Computed values

the Zn monomer at an A step (square microfacet) on Re(0001) was studied in r²SCAN+rVV10, where its nearest-neighbour distance to Re at the foot of the step equals 2.62 Å, its Bader charge at the step's foot equals 0.10 e and its magnitude of the Hirshfeld spin moment at the step's foot equals 0.00 μ_B.